First-principles data

DFT-PBEsol gives BaSrTiSnO6 (space group I-4) (remark: doubtful) a hole eff. mass (directional harmonic avg.) of 1.150 m0.
DFT-PBEsol predicts that ordered Mg0.375Zn0.625O (space group P3m1) (+1% strain applied along the [1-100] axis) has a hole eff. mass (directional harmonic avg.) of 0.766 m0, a ΔE vs. the undeformed cell of 0.421 meV/atom and an applied uniaxial stress (σ > 0 for tension) of 1.198 GPa.
DFT-PBE predicts that TiWO5 (space group Pmn21) ((001) plane strained biaxially by +1.6%) has a hole eff. mass (directional harmonic avg.) of 2.263 m0, a ΔE vs. the undeformed cell of 4.324 meV/atom and an average in-plane stress (σxx + σyy)/2 (tensile > 0) of 3.067 GPa.
DFT-r2SCAN gives BaCdBiF (space group P4/nmm) a hole eff. mass (directional harmonic avg.) of 0.282 m0.